First-principles data

At the PBE0-D3(BJ) level, the gas-phase reaction TiCp2Cl2 + HF → TiCpFCl2 + CpH (remark: not checked against measurements; the barrier from the reactants' complex may be much higher) shows an activation enthalpy at 298 K (one step, from separated reactants) of 120.7 kJ/mol and an activation entropy at 298 K and 1 bar (one step, from separated reactants) of -139 J/(mol K).

According to CCSD(T)//ωB97X-D3(BJ), the gas-phase abstraction GeCl4 + SiH3 → GeCl3 + SiH3Cl (remark: the same calculation in ωB97M-V missed its lab check on activation energies; its basis overbinds saddles with such heavy atoms, so the barrier is probably too low) has an activation enthalpy at 298 K (from separated reactants, doublet path) of 34.2 kJ/mol.

At the r2SCAN-D4//PBE0-D3(BJ) level, the gas-phase reaction Rh(acac)3 + H2O → Rh(OH)(acac)2 + Hacac (acac: acetylacetonato) (remark: not checked against measurements; the saddle lies below the separated products; a lower saddle may have been missed; the barrier from the reactants' complex may be much higher) shows an activation enthalpy at 298 K (one step, from separated reactants) of 103.9 kJ/mol.

At the PBE0-D3(BJ)//ωB97X-D3(BJ) level, the vapor-phase conversion of IrCl(CO)3 into IrH(SiH3)Cl(CO)3 via SiH4 oxidative addition (remark: the same calculation in ωB97M-V missed its lab check on activation energies) shows an activation enthalpy at 298 K (from separated reactants, singlet path) of 5.9 kJ/mol.

At the optB88-vdW//PBE0-D3(BJ) level, the gas-phase reaction Pt(CH2CHCH2)2 → Pt + CH2CHCH2CH2CHCH2 (remark: the same calculation in ωB97M-V missed its lab check on main-group barriers; the saddle lies below the separated products; the products need a change of spin) shows an activation enthalpy at 298 K (one step) of 190.5 kJ/mol.

At the PW6B95-D3(BJ)//ωB97X-D3(BJ) level, the protolytic elimination of HF from TiF4 + N2H4 to form Ti(NH2NH)F3 in the gas phase (remark: the same calculation in ωB97M-V missed its lab check on activation energies; the saddle lies below the separated products) shows an activation enthalpy at 298 K (from separated reactants, singlet path) of 31.9 kJ/mol.

According to r2SCAN-D4//PBE0-D3(BJ), the gas-phase reaction PH2(iBu) → PH3 + Me2C=CH2 (remark: not checked against measurements) has an activation enthalpy at 298 K (one step) of 260.0 kJ/mol.

At the ωB97M-V//ωB97X-D3(BJ) level, the gas-phase protolysis Ir(MeCp)(cod) + CH3OH → Ir(CH3O)(cod) + MeCpH (MeCpH: 1-methylcyclopentadiene, cod: 1,5-cyclooctadiene) (remark: this method missed its lab check on activation energies; the saddle lies below the separated products; part of the path wasn't followed, so the barrier may be higher) shows an activation enthalpy at 298 K (from separated reactants, singlet path) of 113.1 kJ/mol.

At the r2SCAN-D4//ωB97X-D3(BJ) level, the abstraction reaction AlH(CH3)2 + OH → Al(CH3)2 + H2O in the gas phase (remark: the same calculation in ωB97M-V missed its lab check on activation energies; the saddle lies below the separated products) shows an activation enthalpy at 298 K (from separated reactants, doublet path) of -177.3 kJ/mol.

According to PBE0-D3(BJ), the gas-phase reaction Al(EtCp)I2 → AlHI2 + cyclo[C(CHCH3)CHCHCHCH] (remark: the same calculation in ωB97M-V missed its lab check on main-group barriers; the saddle lies below the separated products; a bond opens before this saddle, over an unknown barrier) has an activation enthalpy at 298 K (one step) of 182.0 kJ/mol and an activation entropy at 298 K and 1 bar (one step) of -4 J/(mol K).

According to PBE0-D3(BJ), the gas-phase reaction Al(NEtMe)3 → AlH(NEtMe)2 + MeN=CHMe (remark: not checked against measurements; the saddle lies below the separated products) has an activation enthalpy at 298 K (one step) of 146.5 kJ/mol and an activation entropy at 298 K and 1 bar (one step) of -8 J/(mol K).

According to ωB97M-V//PBE0-D3(BJ), the gas-phase reaction NiHF → Ni + HF (remark: not checked against measurements) has an activation enthalpy at 298 K (one step) of 198.4 kJ/mol, a Gibbs energy of activation at 298 K and 1 bar (one step) of 198 kJ/mol, a Gibbs energy of activation at 500 K and 1 bar (one step) of 198 kJ/mol and a Gibbs energy of activation at 700 K and 1 bar (one step) of 199 kJ/mol.

According to r2SCAN-D4//ωB97X-D3(BJ), the protolytic elimination of HCl from NiCl2 + HCOOH to form Ni(HCOO)Cl in the gas phase (remark: the same calculation in ωB97M-V missed its lab check on activation energies; the saddle lies below the separated products) has an activation enthalpy at 298 K (from separated reactants, triplet path) of -34.1 kJ/mol.

At the ωB97M(2)//PBE0-D3(BJ) level, the gas-phase reaction BH2(OtBu) → BH2(OH) + Me2C=CH2 (remark: not checked against measurements) shows an activation enthalpy at 298 K (one step) of 236.1 kJ/mol.

At the PBE0-D3(BJ) level, the gas-phase reaction TeH(SMe) → Te + MeSH (remark: not checked against measurements; the saddle lies below the separated products; the products need a change of spin) shows an activation enthalpy at 298 K (one step) of 117.3 kJ/mol and an activation entropy at 298 K and 1 bar (one step) of -5 J/(mol K).

According to PBE0-D3(BJ), the gas-phase reaction Sb(OiPr)3 + NH3 → Sb(NH2)(OiPr)2 + iPrOH (remark: not checked against measurements; the barrier from the reactants' complex may be much higher) has an activation enthalpy at 298 K (one step, from separated reactants) of 45.5 kJ/mol and an activation entropy at 298 K and 1 bar (one step, from separated reactants) of -156 J/(mol K).

According to ωB97M(2)//PBE0-D3(BJ), the gas-phase reaction SiMe(OMe)3 + H2O → Si(OH)(OMe)3 + CH4 (remark: not checked against measurements; the barrier from the reactants' complex may be much higher) has an activation enthalpy at 298 K (one step, from separated reactants) of 171.0 kJ/mol.

According to PBE0-D3(BJ), the gas-phase reaction Al(C2H5)2(EtCp) → Al(C2H5)2(CH3) + cyclo[C(CH2)CHCHCHCH] (remark: the same calculation in ωB97M-V missed its lab check on main-group barriers; a bond opens before this saddle, over an unknown barrier) has an activation enthalpy at 298 K (one step) of 190.0 kJ/mol and an activation entropy at 298 K and 1 bar (one step) of -8 J/(mol K).

At the ωB97M(2)//PBE0-D3(BJ) level, the gas-phase reaction Zn(OtBu)2 + HF → ZnF(OtBu) + tBuOH (remark: not checked against measurements; the saddle lies below the separated products; the reactants first form a complex; the barrier from the reactants' complex may be much higher) shows an activation enthalpy at 298 K (one step, from separated reactants) of -47.9 kJ/mol.

At the ωB97M-V//ωB97X-D3(BJ) level, the gas-phase protolysis MoCp(CO)2(NO) + CH3OH → Mo(CH3O)(CO)2(NO) + CpH (remark: this method missed its lab check on activation energies; the saddle lies below the separated products) shows an activation enthalpy at 298 K (from separated reactants, singlet path) of 133.3 kJ/mol.

At the RPBE//PBE0-D3(BJ) level, the gas-phase reaction Co(iPr-amd)2 → Co(iPr-amd)(CH3) + CH3CH(CH3)NCNCH(CH3)CH3 (iPr-amd: N,N'-diisopropylacetamidinate) (remark: the same calculation in ωB97M-V missed its lab check on main-group barriers; a bond opens before this saddle, over an unknown barrier) shows an activation enthalpy at 298 K (one step) of 195.1 kJ/mol.

According to PBE0-D3(BJ)//ωB97X-D3(BJ), gas-phase ligand exchange between SiCl4 and SiH3N(CH3)2 to form SiCl3N(CH3)2 and SiH3Cl (remark: not checked against measurements; part of the path wasn't followed, so the barrier may be higher) has an activation enthalpy at 298 K (from separated reactants, singlet path) of 61.7 kJ/mol.

According to PW6B95-D3(BJ)//ωB97X-D3(BJ), the gas-phase reaction WCl5 + cyclo[OSiH2OSiH2OSiH2] → W(OSiH2OSiH2OSiH2Cl)Cl4 (second reactant: a molecular model of a siloxane ring of three Si; surface modeled: silica) (remark: not checked against measurements; strong spin-orbit coupling is left out) has an activation enthalpy at 298 K (from separated reactants, doublet path) of 26.2 kJ/mol.

According to optB88-vdW//PBE0-D3(BJ), the gas-phase reaction Zn(C2H5)(acac) → ZnH(acac) + C2H4 (acac: acetylacetonate) (remark: the same calculation in ωB97M-V missed its lab check on main-group barriers) has an activation enthalpy at 298 K (one step) of 187.6 kJ/mol.